PBEsol on HSE06 geometries run on zinc-blende GaAs (F-43m), vanadium (V, which isn't a vacancy) on Ga's site, charge -1, spin 3/2, about C3v symmetry, nucleus: As with 3 Ga at 2.42 Å and 1 V at 2.50 Å, 2.5 Å from the atom with the most spin (remark: the isotropic part lacks core polarization; in a test radical the isotropic part was over 25% off the all-electron value) finished: A_iso(⁷⁵As) = -27.8 MHz, ⁷⁵As anisotropic hyperfine constant b (A∥ = a + 2b) = -2.84 MHz